First-principles data

hybrid DFT (HSE06) gives the (010) face of monoclinic Ni2AlP (P21/c) (t_film = 8.2 Å) (remark: doubtful: it includes the strain energy of another functional's geometry) a surface energy of 1.58 J/m².